Computed values

Q: What does DFT (r2SCAN) give for tetragonal Pd3Pt2Ag (space group P4/mmm)?
A: The net magnetization is 0.15 T and the Fermi-level spin polarization is -13 %.

Task: estimate the r²SCAN+rVV10 result for trigonal Cs3Cd2InBr8 (space group P-3m1).
Answer: electron density-of-states effective mass 0.64 m0, effective DOS N_c (T = 300 K) 1.3e+19 cm^-3, CB1–CB2 separation 0.99 eV, effective mass (holes) 1.5 m0, density of states effective mass of holes 2.5 m0 and N_V (300 K) 9.8e+19 cm^-3